Calculated properties

HSE12 predicts that BaFe₂Si₂ [#139] has a calculated VBM–CBM gap of 0.00 eV.
HSE06 gives a (0 1 0)-oriented YAgSi surface [#62] (8.3 Å slab) a calculated VBM–CBM gap of 0.00 eV.